Simulation summary

1. MgBe$_2$Te$_3$ in No. 9: r²SCAN+D3(BJ) CBM effective mass 0.36 m_0